* orthorhombic NaIn$_{2}$ (space group Cmcm, #63): PBEsol mean atomic volume 25 Å^3/atom
* tetragonal SrZnAl$_{2}$Si (space group I4mm, #107): r²SCAN mean atomic volume 20 Å^3/atom